## Nd3Ni13B2 in P6/mmm
DFT (r2SCAN) results
interband ε2 at 3 eV: 13
interband ε2 at 5 eV: 6.6

## cubic InNiPtZr in F-43m, No. 216
DFT (r2SCAN) results
interband ε2 at 3 eV: 12
interband ε2 at 5 eV: 8.1

## hexagonal Au₄BaMg₆ in P-6m2, No. 187
DFT (r2SCAN) results
interband ε2 at 3 eV: 5.1
interband ε2 at 5 eV: 3.9

## tetragonal MoNi₂Si₂ in P4/mbm, No. 127
DFT (r2SCAN) results
interband ε2 at 0.5 eV: 32
interband ε2 at 0.75 eV: 31
interband ε2 at 1 eV: 33
interband ε2 at 1.25 eV: 23
interband ε2 at 1.5 eV: 16
interband ε2 at 2 eV: 13

## orthorhombic Ag₂BiO₃ in Pnna, No. 52
DFT (r2SCAN) results
interband ε2 at 3 eV: 5.0
interband ε2 at 5 eV: 4.9

## hexagonal InN₂STi₄ in P-6m2, No. 187
DFT (r2SCAN) results
interband ε2 at 3 eV: 12
interband ε2 at 5 eV: 8.4

## tetragonal GaLa₂Sn₈ in P4/mmm, No. 123
DFT (r2SCAN) results
interband ε2 at 3 eV: 12
interband ε2 at 5 eV: 5.5

## tetragonal La₅PtRu₂ in I4/mcm, No. 140
DFT (r2SCAN) results
interband ε2 at 0.5 eV: 99
interband ε2 at 0.75 eV: 63
interband ε2 at 1 eV: 51
interband ε2 at 1.25 eV: 38
interband ε2 at 1.5 eV: 31
interband ε2 at 2 eV: 24